crystal  symmetry  case  theory  remark  result
intermetallic LiZn₂GaMg  I4̄m2  -  AM05  -  formation energy 0.02 eV per atom
Rb2SrCd2O4  C2/m  on the lattice of Rb2BaCd2O4  r2SCAN  -  lowest optical phonon at the zone centre (negative if imaginary) 59.64 cm⁻¹; mean electronic relative permittivity 3.478; long-wavelength refractive index (mean over directions) 1.865
AlNbO4  I-4m2  -2% biaxial strain in the (001) plane  AM05  -  theoretical smallest direct gap 1.716 eV
Co2AlGe2  P-3m1  +2% biaxial strain in the (0001) plane  r2SCAN  -  strain normal to the (0001) plane -1.042 %
intermetallic Ta₃MoW₄  P4/mmm  -  WC  -  density of states within about 0.2 eV of the Fermi level 0.497 states/eV per atom
calcium rhodium gallium silicide CaRh₂GaSi  I4mm  at 5 GPa  r2SCAN  -  volume 16.7 Å³ per atom
intermetallic MgZrIrCo  F4̄3m  +3% biaxial strain in the (110) plane, other dimensions held  MACE-MPA-0 (machine-learned potential)  without LO-TO splitting  highest zone-center phonon frequency 280 cm⁻¹
VMoSSe₃  P3m1  -  PBEsol  -  density of states within about 0.2 eV of the Fermi level 0.219 states/eV per atom; spin polarisation near the Fermi level -20.07 %; largest spin moment on one atom 1.102 μB